{"formula": "α-cristobalite SiO2(101) with a single-silanol density of 4.9 nm⁻²", "case": "band of the Hf-N stretch of NH2 bonded to Hf (mixed with the rock of NH2 bonded to Hf; one mode per cell) at the reacting site after the step O-HfI3* + NH3 → O-HfI2(NH2)* + HI (earlier: HfI4 binds at O-H and loses I as HI), computational cell 1.6 nm² in area", "xc": "PBEsol", "remark": "another conformer than in r2SCAN+rVV10; the product may have lower forms", "d_avg of the bonds involved in the stretching mode [Å]": 2.052}